First-principles data

r2SCAN+rVV10 run on amorphous-phase Si2N2O, reaction Si-O + H2S → Si-SH + H-O of one molecule with one Si-O bond, for one 1.63 Å Si–O bond selected for low transition-state energy, attacked Si coordinated by 3 O and 1 N, leaving O by 2 Si, Si–O–Si angle 122° (remark: a learned potential made the glass; the attacked bond doesn't fully break) finished: ZPE correction to the barrier measured from the separated reactants (free gas and empty glass) = 0.00 eV, ΔZPE of reaction (vs. free molecule + bare glass) = 0.16 eV
HSE06//r2SCAN+rVV10 run on H-terminated Ge(110) (one H per top Ge) with 0.7 O per nm² adsorbed, surface unit cell of 1.36 nm² (remark: r2SCAN+rVV10 missed its lab check on level shifts) finished: HOMO level of the slab's upper half relative to vacuum = -4.75 eV, LUMO level of the upper half of the slab relative to vacuum = -3.35 eV
PBEsol on HSE06 geometries run on magnesia, Co-for-Mg substitution (Co_Mg), charge 0, spin 3/2, about D2h symmetry, nucleus: O with 5 Mg at 2.09 to 2.10 Å and 1 Co at 2.12 Å, 2.12 Å from the atom with the most spin, mean of 2 alike (remark: a mean over unlike nuclei or directions; another electronic state than HSE06's) finished: isotropic part of the ¹⁷O hyperfine tensor = -12.7 MHz, uniaxial hyperfine constant b of the oxygen-17 nucleus (A∥ = a + 2b) = -3.26 MHz, CQ(¹⁷O) = -1.45 MHz, Voronoi atomic spin population ρ = 0.067 electrons
RPBE//rev-vdW-DF2 run on (CH3)2NNH2 coadsorbed with EtCp on Rh(111) (EtCp preadsorbed at 1.9 nm⁻²), 1.57 nm² surface supercell (remark: the same calculation in rev-vdW-DF2 missed its lab check on clean surfaces) finished: Ead (negative = bound) = 0.01 eV
HSE06 ΔSCF on r2SCAN geometries run on In-Zn-O in the amorphous phase (In:Zn at. ratio 1:3), Zn atom (neighbours O at 1.89, 1.95, 1.97 and 2.00 Å; nearest metal Zn at 2.77 Å), non-defective cell, melt-quench realization 5 (remark: not checked against measurements; a learned potential made the glass) finished: Zn 2p core-level binding energy shift relative to the Zn average in the defect-free film = -0.03 eV
LAK on r2SCAN geometries run on amorphous multicomponent oxide with In, Ga and Zn cations in a mole ratio of 2:1:3, O atom (bonded to 3 In and 1 Zn at 1.91 to 2.22 Å), non-defective cell, melt-quench realization 4 (remark: such values missed their lab check; a learned potential made the glass) finished: ¹⁷O QCC (C_Q) = 1.83 MHz
optB88-vdW//rev-vdW-DF2 run on the reaction CH3C(CH)CH3* → CH3C(C)CH3* + H* on Al/Ru-terminated RuAl(110) (remark: not checked against measurements) finished: reaction energy for separately adsorbed reactants and products = -0.44 eV
r2SCAN+rVV10 run on amorphous InGaZnO4 surface carrying 6.9 × 10¹⁴ OH/cm², band of the bend of OH bonded to Ga (mixed with the bend of OH bonded to two Zn; the higher in wavenumber of 2 such; one mode per cell) at the reacting site after the step O-HfCl3* + H2O → O-HfCl2(OH)* + HCl (earlier: HfCl4 binds at O-H and loses Cl as HCl), 1.2 nm² supercell (remark: not checked against measurements; one small patch, and a learned potential made the glass; other bonds also changed, which the equation doesn't show; the product may have lower forms) finished: IIR per cell (E ⊥ surface) = 0.9 km/mol